According to BEEF-vdW, a silicon substitutional on aluminum (next to 8 Al and 4 Zr) in Al5Ti2Zr in I4/mmm, #139 (1 in 25) (remark: doubtful: it includes the strain energy of another functional's geometry) has a substitution energy of 0.15 eV.

According to SevenNet-l3i5 (machine-learned potential), a hafnium substitutional on titanium (site 2 of 2) in NiTi3S6 in P-31c, #163 (1 in 12) has a substitution energy of -0.34 eV.

According to GGA-PBEsol, a silver substitutional on gold in Bi6AuPd3Sb2 in R-3, #148 (1 in 4) has a substitution energy of 0.52 eV.

At the PET-OMat-S (machine-learned potential) level, a zinc substitutional on copper in CuPd2La2 in C2/m, #12 (1 in 6) shows a substitution energy of -0.48 eV.

At the GAM level, Hf substituting for Zr (next to 1 B and 5 N) in Zr5BN4 in I4/m (1 in 15) shows a substitution energy of -0.04 eV.

At the PET-OMat-S (machine-learned potential) level, a manganese substitutional on nickel in Al4CuNiCo2 in P4mm, #99 (1 in 4) shows a substitution energy of 0.86 eV.

According to r2SCAN+rVV10+SOC, a silicon substitutional on arsenic (site 2 of 2) in Ga5N2PAs2 in R3m, #160 (1 in 8) (remark: doubtful) has a substitution energy of 1.11 eV.

At the optB86b-vdW level, Zr substituting for Hf in HfGe2 in C2/c (1 in 10) (remark: doubtful: it includes the strain energy of another functional's geometry) shows a substitution energy of -0.44 eV.

At the r²SCAN level, a rhenium substitutional on nickel in hexagonal perovskite NiBaO3 (1 in 6) (remark: doubtful) shows a substitution energy of -2.50 eV.

At the r²SCAN level, Mn substituting for Cr in CrWN2 in Cm (1 in 8) (remark: doubtful: it includes the strain energy of another functional's geometry) shows a substitution energy of -0.12 eV.

According to GGA-PBEsol, a lithium substitutional on vanadium in V2MgO4 in I4_1/amd, #141 (1 in 8) (remark: doubtful) has a substitution energy of -0.93 eV.

According to HSE, Nb substituting for Hf in CaY2HfP4 in P2/m (1 in 4) has a substitution energy of 1.79 eV.

According to GGA-PBEsol, a bismuth substitutional on zirconium (next to 3 C and 3 N) in Zr2Hf5C3N4 in Cm, #8 (1 in 6) has a substitution energy of 6.94 eV.

According to optPBE-vdW, a lithium substitutional on palladium in PdTa in P4/nmm, #129 (1 in 16) has a substitution energy of 1.24 eV.

According to r2SCAN+rVV10, a sulfur substitutional on oxygen (4-fold site) in BiMg2PO6 in Cmcm, #63 (1 in 24) has a substitution energy of 3.79 eV.

According to r²SCAN, Ca substituting for Sr in SrAl4O7 in C2/c (1 in 4) has a substitution energy of 0.18 eV.

According to PET-OMAD-S (machine-learned potential), a silver substitutional on titanium in A15 PtTi3 (1 in 24) has a substitution energy of 1.04 eV.

According to MS-B86bl, an aluminum substitutional on cobalt (site 1 of 2) in NiCo3Si8 in P4/mmm, #123 (1 in 12) (remark: doubtful: it includes the strain energy of another functional's geometry) has a substitution energy of 3.09 eV.

At the DFT-LDA level, a molybdenum substitutional on magnesium in normal spinel Al2MgO4 (1 in 8) (remark: doubtful: it includes the strain energy of another functional's geometry) shows a substitution energy of 8.47 eV.

According to N12, Sb substituting for Hg in In4HgSeTe2 in P2/m (1 in 4) has a substitution energy of -0.12 eV.

At the MACE-MPA-0 (machine-learned potential) level, an aluminum substitutional on copper in ZnCuBa2O4 in P4/mmm, #123 (1 in 4) shows a substitution energy of -4.43 eV.

At the HSE level, In substituting for Mg in Mg4LaY in F-43m (1 in 32) shows a substitution energy of -0.93 eV.

At the r²SCAN level, a titanium substitutional on tantalum in AlB2-type TaB2 in P6/mmm, #191 (1 in 8) shows a substitution energy of -1.63 eV.

According to r2SCAN+SOC, a silicon substitutional on phosphorus in a sheet of GeP (1 in 24) (remark: doubtful: it includes the strain energy of another functional's geometry) has a substitution energy of 1.59 eV.

According to DFT-LDA, a bromine substitutional on sulfur (site 3 of 6) in Zn2Hg2S3Te in Pm, #6 (1 in 12) (remark: doubtful: it includes the strain energy of another functional's geometry) has a substitution energy of 0.33 eV.

At the rev-vdW-DF2 level, an antimony substitutional on tellurium (site 6 of 7) in W2Nb2SeTe7 in P3m1, #156 (1 in 21) shows a substitution energy of 1.25 eV.

According to OFR2, Cd substituting for Ga in SrAu2ZnGa in I-4m2 (1 in 5) (remark: doubtful: it includes the strain energy of another functional's geometry) has a substitution energy of 0.30 eV.

According to AM05, Ag substituting for Y in YSi2 in P6/mmm (1 in 8) (remark: doubtful: it includes the strain energy of another functional's geometry) has a substitution energy of 3.73 eV.

At the r2SCAN+SOC level, a lanthanum substitutional on barium (next to 3 Ba, 12 Mg and 1 Sr) in Mg8SrBa3 in P3m1, #156 (1 in 9) (remark: doubtful: it includes the strain energy of another functional's geometry) shows a substitution energy of 0.07 eV.

According to GGA-PBEsol, a cesium substitutional on barium in Ba4O3 in P-43m, #215 (1 in 16) has a substitution energy of 1.17 eV.

At the SevenNet-l3i5 (machine-learned potential) level, a tellurium substitutional on copper (site 2 of 2) in kesterite ZnCu2GeS4 (1 in 8) (remark: doubtful: the cells may differ in a second way, such as a distortion that only some of them made, so their differences needn't come from the stated change) shows a substitution energy of 2.27 eV.

According to WC, a tellurium substitutional on sulfur (3-fold site) in Zn2PbCs2S4 in C2/m, #12 (1 in 12) (remark: doubtful: it includes the strain energy of another functional's geometry) has a substitution energy of 1.09 eV.